Computed values

* the aqueous cleavage of the Si-N bond of Si(NHSiH3)3-NH2 (a cluster model of silicon nitride) by NH3, 3 further explicit waters, etchant at 1 mol/L, associative path: PBE0-D3(BJ)/SMD//B3LYP-D4 (remark: this method missed its lab check) ΔG of the reactant complex vs. separated reactants (25 °C) 17.4 kJ/mol, Gibbs free energy of the first transition state (Si-O bond formation and H transfer) relative to the separated reactants at 25 °C 63.2 kJ/mol, free energy of intermediate 1 (adduct) at 25 °C with respect to the separated reactants 63.3 kJ/mol, Gibbs free energy of the second transition state (H transfer) relative to the separated reactants at 25 °C 63.3 kJ/mol, Gibbs free energy of the second intermediate (adduct) relative to the separated reactants at 25 °C 11.2 kJ/mol, free energy of the Si–N bond-forming transition state TS3 relative to the isolated reactants at 25 °C 72.7 kJ/mol
* cleavage of the In–As bond by aqueous OH⁻ in the In(OH)2(H2O)-AsH2 cluster model of InAs, hydrolytic pathway, 1 M etchant, 2 added explicit waters: PBE0-D3(BJ)/SMD//B3LYP-D4 (remark: this method missed its lab check; includes the metal's uptake of water; the metal may hold too few waters) ΔG of the reactant complex vs. separated reactants (25 °C) -46.8 kJ/mol, intermediate Gibbs energy measured from the separated reactants, with the bond broken and no new group other than water on the metal, 25 °C 60.6 kJ/mol, Gibbs free energy of the second transition state (H transfer) relative to the separated reactants at 25 °C 70.9 kJ/mol, ΔG(separated reactants → product complex) at 25 °C 12.8 kJ/mol
* the aqueous cleavage of the Ge-Se bond of GeH2(OH)-SeGeH3 (a cluster model of GeSe) by acid hydrolysis with H3O⁺, 3 further explicit waters, etchant at 1 mol/L, associative path: r2SCAN-D4/SMD//B3LYP-D4 (remark: this method missed its lab check; probably too high, as the hydronium must stay beside the bond) ΔG of the reactant complex vs. separated reactants (25 °C) 23.0 kJ/mol, first-TS Gibbs energy measured from the separated reactants, 4 H transfers, 25 °C 99.1 kJ/mol, IM1 Gibbs energy minus the sum of the isolated reactant Gibbs energies (bond unbroken, T = 25 °C) 93.3 kJ/mol, Gibbs free energy of the second intermediate (adduct) relative to the separated reactants at 25 °C 77.4 kJ/mol, ΔG(separated reactants → product complex) at 25 °C 53.0 kJ/mol
* HF attack with H3O⁺ on the Ge-Ge bond of GeH(GeH3)(OH)-GeH3 in aqueous solution (germanium cluster model), microsolvated by 3 additional H2O, c(preassociated etchant) = 1 mol/L, associative path: ωB97M-V/SMD//B3LYP-D4 (remark: this method missed its lab check) ΔG of the reactant complex vs. separated reactants (25 °C) 7.4 kJ/mol, Gibbs free energy of the first transition state (Ge-F bond formation and H transfer) relative to the separated reactants at 25 °C 7.9 kJ/mol, free energy of intermediate 1 (adduct) at 25 °C with respect to the separated reactants 3.7 kJ/mol, Gibbs free energy ΔG at 25 °C of the second transition state, in which the Ge–Ge bond breaks, referenced to infinitely separated reactants 139.3 kJ/mol, Gibbs free energy of the second intermediate (bond cleaved, new group on the central atom) relative to the separated reactants at 25 °C 139.0 kJ/mol, ΔG(separated reactants → product complex) at 25 °C -10.0 kJ/mol
* acid-promoted Ti-O bond hydrolysis of Ti(OSiH3)2(OH)-OSiH3 by H3O⁺ in aqueous solution (cluster model of Ti silicate), hydrolytic pathway, 1 M etchant, 3 added explicit waters: r2SCAN-D4/SMD//B3LYP-D4 (remark: this method missed its lab check; includes the metal's uptake of water; the metal may hold too few waters; forms with a further bridge, which can be much lower, were left out) ΔG of the reactant complex vs. separated reactants (25 °C) -1.8 kJ/mol, Gibbs free energy of activation for Ti–O bond cleavage at 25 °C relative to the separated reactants 53.1 kJ/mol, ΔG(separated reactants → product complex) at 25 °C 30.3 kJ/mol
* aqueous cleavage of the Zn-O bond of Zn(OH)(H2O)2-OZn(OH)(H2O)2 (a cluster model of an oxide of In, Ga, Zn or Sn, such as IGZO or ITO) by HF2⁻ with NH4⁺, 3 additional explicit water molecules, 1 M preassociated etchant, incoming ligand binds to the metal first: r2SCAN-D4/SMD//B3LYP-D4 (remark: this method missed its lab check; includes the metal's uptake of water; the metal may hold too few waters; forms with a further bridge, which can be much lower, were left out) ΔG of the reactant complex vs. separated reactants (25 °C) -43.8 kJ/mol, Gibbs free energy of the first transition state (Zn-F bond formation) relative to the separated reactants at 25 °C -31.9 kJ/mol, ΔG of TS2 vs. separated reactants (Zn–O cleavage, 25 °C) -20.9 kJ/mol, ΔG(separated reactants → product complex) at 25 °C -37.3 kJ/mol
* aqueous oxidation of the SiH-Si back bond at a corner site of an H-capped Si10 cluster modelling silicon (111), by H2O2 with NH3, 3 extra explicit H2O, preassociated etchant at 1 mol/L, multistep oxidation: r2SCAN-D4/SMD//B3LYP-D4 (remark: this method missed its lab check) ΔG of the reactant complex vs. separated reactants (25 °C) 31.0 kJ/mol, Gibbs free energy of the first transition state (Si-O bond formation) relative to the separated reactants at 25 °C 57.2 kJ/mol, Gibbs free energy of the intermediate (bond intact) relative to the separated reactants at 25 °C 41.3 kJ/mol, G_rel of TS2 (Si–O formation, Si–Si and O–O scission, 25 °C, zero at isolated reactants) 47.9 kJ/mol, ΔG(separated reactants → product complex) at 25 °C -430.0 kJ/mol
* hydrolytic Si–O bond scission of Si(OH)3-OH by H3O⁺ in aqueous acid, plus 2 explicit H2O, etchant conc. 1 M, proceeding associatively: ωB97M-V/SMD//B3LYP-D4 (remark: this method missed its lab check; probably too high, as the hydronium must stay beside the bond) ΔG of the reactant complex vs. separated reactants (25 °C) 28.4 kJ/mol, Gibbs free energy of the first transition state (Si-O bond formation) relative to the separated reactants at 25 °C 53.9 kJ/mol, G_rel of the intermediate (adduct, 25 °C, separated reactants as reference) 51.2 kJ/mol, relative Gibbs energy of TS2 (Si-O cleavage and H transfer, 25 °C, separated reactants = 0) 56.6 kJ/mol, ΔG(separated reactants → product complex) at 25 °C 28.4 kJ/mol
* Ti-O scission by HOAc (aqueous, TiO2 modeled as the cluster Ti(OH)3-OTi(OH)3), explicit solvation by 3 further H2O, 1 mol dm⁻³ etchant, mechanism in which the metal first coordinates the new ligand: PBE0-D3(BJ)/SMD//B3LYP-D4 (remark: this method missed its lab check; includes the metal's uptake of water; the metal may hold too few waters; forms with a further bridge, which can be much lower, were left out) ΔG of the reactant complex vs. separated reactants (25 °C) 5.7 kJ/mol, Gibbs free energy of the first transition state (Ti-O bond formation) relative to the separated reactants at 25 °C 21.0 kJ/mol, ΔG of the first intermediate (bond unbroken, new non-aqua ligand on the metal) vs. separated reactants at 25 °C -5.1 kJ/mol, Gibbs free energy of the second transition state (H transfer) relative to the separated reactants at 25 °C 6.9 kJ/mol, G(INT2) − G(separated reactants) at 25 °C (bond intact, new non-aqua ligand on the metal) 13.3 kJ/mol, ΔG(separated reactants → product complex) at 25 °C 39.5 kJ/mol
* aqueous oxidation of the Si-Si bond of Si(OH)-Si at a corner of a ten-atom cage cut from silicon and capped with H, as on a (111) face (a cluster model of silicon) by H2O2 with F⁻, 3 extra explicit H2O, preassociated etchant at 1 mol/L, multistep oxidation: ωB97M-V/SMD//B3LYP-D4 (remark: this method missed its lab check) ΔG of the reactant complex vs. separated reactants (25 °C) 8.8 kJ/mol, G_rel of the intermediate (adduct, 25 °C, separated reactants as reference) 54.1 kJ/mol, Gibbs free energy of TS2 (Si–O formation, Si–Si and O–O cleavage, H transfer) relative to the separated reactants at 25 °C 74.3 kJ/mol, ΔG(separated reactants → product complex) at 25 °C -489.8 kJ/mol
* neutral Si–O bond hydrolysis in Si(OSiH3)(OH)2–OSiH3 (SiO2 cluster model) in water, +6 explicit H2O, pure H2O, associative: PBE0-D3(BJ)/SMD//B3LYP-D4 (remark: this method missed its lab check) ΔG of the reactant complex vs. separated reactants (25 °C) 3.1 kJ/mol, free energy of intermediate 1 (adduct) at 25 °C with respect to the separated reactants 66.6 kJ/mol, Gibbs free energy of the second transition state (H transfer) relative to the separated reactants at 25 °C 73.4 kJ/mol, Gibbs free energy of the second intermediate (adduct) relative to the separated reactants at 25 °C 69.6 kJ/mol, ΔG(separated reactants → product complex) at 25 °C 17.1 kJ/mol
* Si–O bond cleavage in Si(OH)3-OAl(OH)2(H2O) (aluminum silicate cluster model) by HF with H3O⁺ in aqueous solution, microsolvated by 3 additional H2O, c(preassociated etchant) = 1 mol/L, associative path: ωB97M-V/SMD//B3LYP-D4 (remark: this method missed its lab check; includes the metal's uptake of water; the metal may hold too few waters; forms with a further bridge, which can be much lower, were left out) ΔG of the reactant complex vs. separated reactants (25 °C) -69.2 kJ/mol, Gibbs free energy of the first transition state (Si-F bond formation) relative to the separated reactants at 25 °C -19.4 kJ/mol, free energy of intermediate 1 (adduct) at 25 °C with respect to the separated reactants -28.9 kJ/mol, ΔG(TS2, 2 H transfers) vs. separated reactants at 25 °C -10.5 kJ/mol, Gibbs free energy of the second intermediate (adduct) relative to the separated reactants at 25 °C -52.4 kJ/mol, ΔG‡ for Si-O bond cleavage via TS3 measured from the separated reactants at 25 °C -22.9 kJ/mol
* H3PO4-induced splitting of the Si–N bond in a water-solvated silicon nitride cluster (SiF3-NHSi(OH)3), plus 3 explicit H2O, etchant conc. 1 M, proceeding associatively: r2SCAN-D4/SMD//B3LYP-D4 (remark: this method missed its lab check) ΔG of the reactant complex vs. separated reactants (25 °C) 12.5 kJ/mol, free energy of intermediate 1 (adduct) at 25 °C with respect to the separated reactants -5.4 kJ/mol, Gibbs free energy of the second transition state (H transfer) relative to the separated reactants at 25 °C 20.4 kJ/mol, Gibbs free energy of the second intermediate (adduct) relative to the separated reactants at 25 °C -24.5 kJ/mol, free energy of the Si–O bond-forming transition state TS3 relative to the isolated reactants at 25 °C 1.7 kJ/mol, ΔG(INT3, adduct) vs. separated reactants at 25 °C -36.2 kJ/mol
* the aqueous cleavage of the Si-N bond of Si(CH3)3-NHSiH3 (a cluster model of SiCN) by F⁻ with NH4⁺, 3 further explicit waters, etchant at 1 mol/L, its parts already together, associative path: ωB97M-V/C-PCM//B3LYP-D4 (remark: this method missed its lab check) ΔG of the reactant complex vs. separated reactants (25 °C) 30.3 kJ/mol, Gibbs free energy of the first transition state (Si-F bond formation) relative to the separated reactants at 25 °C 85.1 kJ/mol, G_rel of the intermediate (adduct, 25 °C, separated reactants as reference) 51.9 kJ/mol, ΔG(separated reactants → product complex) at 25 °C 8.0 kJ/mol
* Si(NH2)(OH)2-NH2 + 2 HF reaction in water (Si–N cleavage, silicon nitride cluster model), microsolvated by 3 additional H2O, c(preassociated etchant) = 1 mol/L, associative path: r2SCAN-D4/SMD//B3LYP-D4 (remark: this method missed its lab check) ΔG of the reactant complex vs. separated reactants (25 °C) -18.7 kJ/mol, Gibbs free energy of the first transition state (Si-F bond formation) relative to the separated reactants at 25 °C -3.3 kJ/mol, free energy of intermediate 1 (adduct) at 25 °C with respect to the separated reactants -55.3 kJ/mol, ΔG(TS2, 2 H transfers) vs. separated reactants at 25 °C -55.5 kJ/mol, Gibbs free energy of the second intermediate (adduct) relative to the separated reactants at 25 °C -92.8 kJ/mol, free energy of the Si–F bond-forming transition state TS3 relative to the isolated reactants at 25 °C -53.2 kJ/mol
* cleavage of the Ge–O bond of GeF3–OSi(OH)3, a molecular model of germanium silicate, by HF together with H3O⁺ in water, microsolvated by 3 additional H2O, c(preassociated etchant) = 1 mol/L, associative path: r2SCAN-D4/SMD//B3LYP-D4 (remark: this method missed its lab check) ΔG of the reactant complex vs. separated reactants (25 °C) 17.6 kJ/mol, free energy of intermediate 1 (adduct) at 25 °C with respect to the separated reactants -24.8 kJ/mol, ΔG_TS2 relative to the free reactants (Ge-O bond forming, T = 25 °C) -4.8 kJ/mol, Gibbs free energy of the second intermediate (adduct) relative to the separated reactants at 25 °C -29.9 kJ/mol, ΔG‡ for H transfer via TS3 measured from the separated reactants at 25 °C -33.3 kJ/mol, ΔG(INT3, adduct) vs. separated reactants at 25 °C -34.6 kJ/mol
* aqueous-phase oxidative attack of H2O2 on the Ge–Ge bond of a GeH2(GeH3)-GeH3 cluster representing germanium, 1 further explicit water, etchant at 1 mol/L, one-step oxidation: ωB97M-V/C-PCM//B3LYP-D4 (remark: this method missed its lab check) ΔG of the reactant complex vs. separated reactants (25 °C) 44.0 kJ/mol, Gibbs energy barrier ΔG‡ from separated reactants, Ge-Ge and O-O rupture with 2 Ge-O bonds formed, 25 °C 185.8 kJ/mol, ΔG(separated reactants → product complex) at 25 °C -311.9 kJ/mol
* the aqueous cleavage of the Si-O bond of Si(OSiH3)(OH)F-OSiH3 (a cluster model of SiO2) by OH⁻ with N(CH3)4⁺, 3 further explicit waters, etchant at 1 mol/L, its parts already together, associative path: r2SCAN-D4/SMD//B3LYP-D4 (remark: this method missed its lab check) ΔG of the reactant complex vs. separated reactants (25 °C) -36.2 kJ/mol, G(TS1) − ΣG(isolated reactants) at 25 °C (Si–O bond formation and 2 H transfers) 19.2 kJ/mol, G_rel of the intermediate (adduct, 25 °C, separated reactants as reference) -25.7 kJ/mol, ΔG of TS2 vs. separated reactants (Si–O cleavage, 25 °C) 0.7 kJ/mol, ΔG(separated reactants → product complex) at 25 °C -34.8 kJ/mol
* Mo-O hydrolysis step in acidic wet etching of MoO3 (modeled by the MoO2(OH)-OMoO2OH cluster) with aqueous H3O⁺, no additional explicit waters, 1 M etchant, hydrolysis path: LC-ωPBE-D3(BJ)/SMD//B3LYP-D4 (remark: this method missed its lab check; includes the metal's uptake of water; the metal may hold too few waters; with so few waters the separated reactants lie too high, so the etchant seems too reactive; forms with a further bridge, which can be much lower, were left out) ΔG of the reactant complex vs. separated reactants (25 °C) -2.7 kJ/mol, ΔG(separated reactants → product complex) at 25 °C 40.3 kJ/mol
* the aqueous cleavage of the Ge-Ge bond of Ge(GeH3)(OH)2-GeH3 (a cluster model of germanium) by F⁻, 6 further explicit waters, etchant at 1 mol/L, associative path: LC-ωPBE-D3(BJ)/SMD//B3LYP-D4 (remark: this method missed its lab check) ΔG of the reactant complex vs. separated reactants (25 °C) 9.8 kJ/mol, Gibbs free energy of the first transition state (Ge-F bond formation) relative to the separated reactants at 25 °C 39.2 kJ/mol, free energy of intermediate 1 (adduct) at 25 °C with respect to the separated reactants 35.3 kJ/mol, Gibbs free energy ΔG at 25 °C of the second transition state, in which the Ge–Ge bond breaks, referenced to infinitely separated reactants 123.1 kJ/mol, Gibbs free energy of the second intermediate (bond cleaved, new group on the central atom) relative to the separated reactants at 25 °C 105.7 kJ/mol, ΔG‡ for H transfer via TS3 measured from the separated reactants at 25 °C 115.2 kJ/mol
* Si nitride Si-N bond cleavage by H2PO4⁻ (Si(NHSiH3)2(NH2)-NH2 cluster, aqueous phase), plus 3 explicit H2O, etchant conc. 1 M, proceeding associatively: ωB97M-V/SMD//B3LYP-D4 (remark: this method missed its lab check) ΔG of the reactant complex vs. separated reactants (25 °C) 22.6 kJ/mol, Gibbs free energy of the first transition state (Si-O bond formation) relative to the separated reactants at 25 °C 33.3 kJ/mol, free energy of intermediate 1 (adduct) at 25 °C with respect to the separated reactants -27.0 kJ/mol, Gibbs free energy of the second intermediate (adduct) relative to the separated reactants at 25 °C -23.0 kJ/mol, Gibbs free energy of the second transition state (H transfer) relative to the separated reactants at 25 °C -14.7 kJ/mol, ΔG(INT3, adduct) vs. separated reactants at 25 °C -24.7 kJ/mol
* Si–C bond oxidation by H2O2 in aqueous solution for the Si(OSiH3)2(OH)-CH3 cluster model of low-k organosilicate glass, explicit solvation by 3 extra waters, 1 molar etchant, oxidation in more than one elementary step: ωB97M-V/C-PCM//B3LYP-D4 (remark: this method missed its lab check) ΔG of the reactant complex vs. separated reactants (25 °C) 24.3 kJ/mol, G_rel of the intermediate (adduct, 25 °C, separated reactants as reference) 112.5 kJ/mol, ΔG(separated reactants → product complex) at 25 °C -306.9 kJ/mol
* Ge-Si hydrolysis step in acidic wet etching of SiGe (modeled by the GeH3-SiH3 cluster) with aqueous H3O⁺, reactants plus 3 explicit H2O, etchant conc. 1 M, direct non-adduct route: LC-ωPBE-D3(BJ)/SMD//B3LYP-D4 (remark: this method missed its lab check) ΔG of the reactant complex vs. separated reactants (25 °C) 31.6 kJ/mol, Gibbs energy of activation Δ‡G with respect to the separate reactants (Ge-O forms as Ge-Si breaks, transfer of 2 H, T = 25 °C) 209.6 kJ/mol, ΔG(separated reactants → product complex) at 25 °C 31.6 kJ/mol
* the aqueous cleavage of the Si-N bond of Si(NH2)(OH)2-NHSiH3 (a cluster model of silicon nitride) by H2F3⁻, 3 further explicit waters, etchant at 1 mol/L, associative path: PBE0-D3(BJ)/SMD//B3LYP-D4 (remark: this method missed its lab check) ΔG of the reactant complex vs. separated reactants (25 °C) -5.5 kJ/mol, Gibbs free energy of the first transition state (Si-F bond formation) relative to the separated reactants at 25 °C 18.3 kJ/mol, free energy of intermediate 1 (adduct) at 25 °C with respect to the separated reactants -34.2 kJ/mol, Gibbs free energy of the second transition state (H transfer) relative to the separated reactants at 25 °C -4.2 kJ/mol, Gibbs free energy of the second intermediate (adduct) relative to the separated reactants at 25 °C -28.1 kJ/mol, ΔG‡ for Si-N bond cleavage via TS3 measured from the separated reactants at 25 °C -1.3 kJ/mol
* Si–Si bond scission by HF2⁻ in water for the silicon model cluster Si(SiH3)F2–SiH3, plus 4 explicit H2O, etchant conc. 1 M, proceeding associatively: ωB97M-V/SMD//B3LYP-D4 (remark: this method missed its lab check) ΔG of the reactant complex vs. separated reactants (25 °C) 15.2 kJ/mol, free energy of intermediate 1 (adduct) at 25 °C with respect to the separated reactants -1.5 kJ/mol, free energy of the Si–F bond-forming/H-transfer transition state TS2 at 25 °C relative to the reactants at infinite separation 26.1 kJ/mol, Gibbs free energy of the second intermediate (adduct) relative to the separated reactants at 25 °C 13.4 kJ/mol, G(TS3) − G(separated reactants), Si–Si breaks, 25 °C 48.7 kJ/mol, Gibbs free energy of intermediate 3 (bond cleaved, new group on the central atom) relative to the separated reactants at 25 °C 21.3 kJ/mol
* aqueous cleavage of the Si-C bond of SiF3-CH=CH2 (a cluster model of a low-k film, as made or after a plasma) by acid hydrolysis with H3O⁺, plus 3 explicit H2O, etchant conc. 1 M, proceeding associatively: LC-ωPBE-D3(BJ)/SMD//B3LYP-D4 (remark: this method missed its lab check; probably too high, as the hydronium must stay beside the bond) ΔG of the reactant complex vs. separated reactants (25 °C) 39.2 kJ/mol, G_rel of the intermediate (adduct, 25 °C, separated reactants as reference) 59.0 kJ/mol, Gibbs energy of the second transition state relative to the separated reactants (Si-O forms, Si-C breaks and 2 H transfers, 25 °C) 146.9 kJ/mol, ΔG(separated reactants → product complex) at 25 °C -30.9 kJ/mol
* cleavage of the In–O bond by aqueous OH⁻ in the InCl2(H2O)-OIn(OH)2(H2O) cluster model of In2O3, hydrolytic pathway, 1 M etchant, 3 added explicit waters: PBE0-D3(BJ)/SMD//B3LYP-D4 (remark: this method missed its lab check; includes the metal's uptake of water; the metal may hold too few waters; forms with a further bridge, which can be much lower, were left out) ΔG of the reactant complex vs. separated reactants (25 °C) -57.9 kJ/mol, Gibbs free energy of activation for In–O bond cleavage at 25 °C relative to the separated reactants -35.1 kJ/mol, ΔG(separated reactants → product complex) at 25 °C -37.2 kJ/mol
* HF cleavage of Si-C in SiF3-C2H5(aq), a cluster model of a low-κ film as made or after plasma, plus 3 explicit H2O, etchant conc. 1 M, proceeding associatively: r2SCAN-D4/SMD//B3LYP-D4 (remark: this method missed its lab check) ΔG of the reactant complex vs. separated reactants (25 °C) 29.1 kJ/mol, Gibbs free energy of the first transition state (Si-F bond formation and H transfer) relative to the separated reactants at 25 °C 35.8 kJ/mol, G_rel of the intermediate (adduct, 25 °C, separated reactants as reference) 23.2 kJ/mol, Gibbs energy of the second transition state relative to the separated reactants (Si-O forms, Si-C breaks and 2 H transfers, 25 °C) 118.7 kJ/mol, ΔG(separated reactants → product complex) at 25 °C -81.3 kJ/mol
* cleavage of the Si–O bond by aqueous OH⁻ in the SiF3-OSiH3 cluster model of SiO2, plus 4 explicit H2O, etchant conc. 1 M, proceeding associatively: r2SCAN-D4/SMD//B3LYP-D4 (remark: this method missed its lab check) ΔG of the reactant complex vs. separated reactants (25 °C) 28.6 kJ/mol, free energy of intermediate 1 (adduct) at 25 °C with respect to the separated reactants -78.2 kJ/mol, ΔG_TS2 relative to the free reactants (Si-O bond forming, T = 25 °C) -44.3 kJ/mol, Gibbs free energy of the second intermediate (adduct) relative to the separated reactants at 25 °C -48.9 kJ/mol, ΔG(INT3, adduct) vs. separated reactants at 25 °C -22.4 kJ/mol, G_rel of the 4th intermediate (adduct, 25 °C, separated reactants as reference) -31.8 kJ/mol
* HF-induced splitting of the Si–N bond in a water-solvated silicon nitride cluster (Si(OH)3-NHSi(NH2)3), plus 3 explicit H2O, etchant conc. 1 M, proceeding associatively: ωB97M-V/SMD//B3LYP-D4 (remark: this method missed its lab check) ΔG of the reactant complex vs. separated reactants (25 °C) -14.8 kJ/mol, Gibbs free energy of the first transition state (Si-F bond formation) relative to the separated reactants at 25 °C 30.3 kJ/mol, G_rel of the intermediate (adduct, 25 °C, separated reactants as reference) -14.6 kJ/mol, ΔG of TS2 vs. separated reactants (Si–N cleavage, 25 °C) -10.0 kJ/mol, ΔG(separated reactants → product complex) at 25 °C -32.5 kJ/mol
* reaction in water in which H2O2, acting with HF, oxidizes the Ge–Si bond of Ge(OH)3-SiH3 (a molecular model of SiGe), 3 extra explicit H2O, preassociated etchant at 1 mol/L, multistep oxidation: LC-ωPBE-D3(BJ)/SMD//B3LYP-D4 (remark: this method missed its lab check) ΔG of the reactant complex vs. separated reactants (25 °C) 14.1 kJ/mol, G(TS1) − ΣG(isolated reactants) at 25 °C (Si–F bond formation and 2 H transfers) 46.7 kJ/mol, IM1 Gibbs energy minus the sum of the isolated reactant Gibbs energies (bond unbroken, T = 25 °C) 21.7 kJ/mol, ΔG(separated reactants → intermediate 2) at 25 °C (bond cleavage with no replacement) 31.3 kJ/mol, ΔG(INT3) vs. separated reactants, bond cleaved with no group replacing it, T = 25 °C -0.3 kJ/mol, Gibbs energy of the fourth transition state relative to the separated reactants (Ge-O forms, O-O breaks and 2 H transfers, 25 °C) 101.0 kJ/mol
* H3PO4-promoted aqueous-phase hydrolysis of the Si-O linkage in the Si(OSiH3)2(OH)-OSiH3 cluster representing SiO2, plus 3 explicit H2O, etchant conc. 1 M, proceeding associatively: r2SCAN-D4/SMD//B3LYP-D4 (remark: this method missed its lab check) ΔG of the reactant complex vs. separated reactants (25 °C) 31.9 kJ/mol